Simulation summary

BiCuSe3 in C2/m, No. 12 by r²SCAN+rVV10 => average interband ε₂ between 800 and 2500 nm 8.7